Computed values

Pd3Ni7 [C2/m] / MEAM (force field) / bulk modulus B: 187 GPa